DFT results

Ga₃P₂As in P3m1, #156, sheared by +5.4% between the [11̄00] and [0001] axes | HSE06@PBE | computed lowest direct bandgap: 1.930 eV